Computed values

[HSE06] Ti3CuAl2 (P4/mmm): volume = 15.4 Å3/atom
[PBEsol] TaRu3Ge2 (#123), under uniaxial strain of +0.8% in the [001] direction: lowest optical-branch frequency at the BZ center (negative for an imaginary mode) = 83.51 cm-1
[PBEsol] FrIrF6 (#148): lowest optical-branch frequency at the BZ center (negative for an imaginary mode) = 43.49 cm-1
[HSE06] HfNb3N4 (I4/mmm): theoretical VBM–CBM gap = 0.00 eV
[PBEsol] CdZn3O4 (#38): shear modulus (VRH average) = 26.19 GPa, polycrystalline Young's modulus (Hill) = 73.27 GPa, Poisson's ratio (Voigt–Reuss–Hill average) = 0.399, longitudinal acoustic velocity (polycrystalline average) = 5.186 km/s, S-wave velocity of the polycrystalline material = 2.129 km/s
[PBEsol] GdAg2Si2 (I4/mmm): electronic DOS in a window of about ±0.4 eV centered on the Fermi energy = 0.538 states/eV per atom, Γ-point frequency of the computational cell's topmost phonon branch = 478.9 cm-1, maximum spin magnetic moment on a single atom = 6.976 Bohr magnetons
[PET-MAD-S 1.6 (machine-learned potential)] VAg3Cu2 (P4/mmm) (remark: not the ground state): shear modulus (VRH average) = 43.74 GPa, polycrystalline Young's modulus (Hill) = 117.3 GPa, elastic constant C11 = 210.2 GPa, elastic constant C12 = 70.58 GPa, elastic constant C13 = 99.97 GPa, elastic constant C33 = 153.8 GPa
[HSE12s] V3S2 (#139): electronic DOS in a window of about ±0.2 eV centered on the Fermi energy = 0.628 states/eV per atom
[SCAN] LiScPtSi (#216), -2% isotropic strain within the (001) plane: theoretical VBM–CBM gap = 1.27 eV
[HSE06] MoW3O12 (Pm), +0.8% biaxial strain in the (001) plane: strain energy = 1.597 meV atom⁻¹, average in-plane stress (tensile positive) = 2.337 GPa
[r2SCAN] HfTiAl2 (#65): electronic DOS in a window of about ±0.4 eV centered on the Fermi energy = 0.743 states/eV per atom
[HSE12s] Mg4Co (I4/m): volume = 18.5 Å3/atom
[r2SCAN] Mg3ZnO4 (#187), under uniaxial strain of +2% in the [11-20] direction: volume = 11.1 Å3/atom
[HSE06] niobium dioxide (#205) (remark: doubtful: a missing or small moment may come from starting with too little spin, or none): Γ-point frequency of the computational cell's topmost phonon branch = 526.0 cm-1
[r2SCAN] CaAl2B2O7 (#155), under 8 GPa: lowest optical-branch frequency at the BZ center (negative for an imaginary mode) = -89.41 cm-1, mean electronic dielectric constant ε_∞ = 2.427, static refractive index n(0) averaged over directions = 1.558, refractive index difference n_e − n_o = -0.070
[BEEF-vdW] La2CuAuZn4SnGe (#38): electronic DOS in a window of about ±0.4 eV centered on the Fermi energy = 0.427 states/eV per atom
[MN15-L] PdNiF6 (#148), shear strain of +2.25% between the [0001] and [11-20] directions: maximum spin magnetic moment on a single atom = 1.835 Bohr magnetons
[HISS] Mn4BC (#97): theoretical VBM–CBM gap = 0.00 eV
[PBEsol0+SOC] Cu2GaAlS3Se (P1): volume = 18.9 Å3/atom
[PBEsol] Ba6SSe3Te2 (#12): volume = 36.7 Å3/atom
[AM05] BaCd2Sb (#99), at the lattice parameters of BaIn2Sb: theoretical VBM–CBM gap = 0.00 eV
[r2SCAN] Na3LiH4Se4 (#1): theoretical density = 2.364 g/cm3, average nearest-neighbor distance = 1.922 Å, unit-cell parameter a = 6.189 Å, b-axis lattice constant = 6.228 Å, c-axis length = 8.175 Å, avg. distance from Li to its 12 NNs = 3.220 Å
[PBEsol] Pb4STe3 (#12), under uniaxial strain of -0.75% in the [010] direction: theoretical smallest valence-to-conduction band gap at the same k-point = 0.560 eV
[r2SCAN] hafnium germanate (#88), +1.2% isotropic strain within the (001) plane: perpendicular strain ε_⊥ along the (001) normal = -0.986 %
[r2SCAN] Hf2CuGe (#123) (remark: without LO-TO splitting): highest phonon wavenumber at q = 0 (without LO–TO splitting) = 212 cm-1
[r2SCAN] IrCoCu2Al4 (#35): formation energy = -0.54 eV atom⁻¹
[r2SCAN+D4] Be4SeO3 (#215): Γ-point frequency of the computational cell's topmost phonon branch = 967.9 cm-1
[HSE06] Y2ZrP3 (I4/mmm), -1% biaxial strain in the (001) plane (remark: without LO-TO splitting): highest phonon wavenumber at q = 0 (without LO–TO splitting) = 336 cm-1
[PBEsol] Ba2ZrNbO6 (Fm-3m): volume = 14.0 Å3/atom
[MACE-MPA-0 (machine-learned potential)] YCd2SbO6 (R3): formation energy = -2.01 eV atom⁻¹
[HSE06] CoNiAgCu (#25): formation energy = 0.11 eV atom⁻¹
[LAK] MoAl2 (#65), at the lattice parameters of TaAl2: electronic DOS in a window of about ±0.2 eV centered on the Fermi energy = 0.653 states/eV per atom